First-principles data

* triclinic La4Bi2O9 (#1), (1-12) facet: r2SCAN surface energy per unit area 0.6 J/m^2
* Cu6MoO8 (Pm-3), (201) surface: r2SCAN (remark: may be polar) surface energy per unit area 0.7 J/m^2
* hexagonal MnCu4In (#186), (0001) facet: r2SCAN surface energy per unit area 1.5 J/m^2
* orthorhombic Ba5In4Te4S7 (#44), (010) facet: r2SCAN surface energy per unit area 0.2 J/m^2
* LiTl5O8 (F-43m), (110) surface: r2SCAN surface energy per unit area 0.7 J/m^2
* rhombohedral NiGeO3 (#161), (11-20) facet: r2SCAN+U surface energy per unit area 1.6 J/m^2
* tetragonal Fe6CoSi (#123), (001) facet: r2SCAN surface energy per unit area 2.3 J/m^2
* tetragonal NiZnAl4 (#141), (110) facet, without spin polarization: r2SCAN surface energy per unit area 1.4 J/m^2
* orthorhombic Ba3Bi5 (#43), (031) facet: r2SCAN+rVV10 surface energy per unit area 0.5 J/m^2
* triclinic RbCO2N4 (#2), (121) facet: r2SCAN surface energy per unit area 0.1 J/m^2
* orthorhombic CsLuCdTe3 (#63), (010) facet: r2SCAN (remark: may be polar) surface energy per unit area 0.5 J/m^2
* trigonal Hf6CN2 (#162), (2-1-12) facet: r2SCAN surface energy per unit area 2.0 J/m^2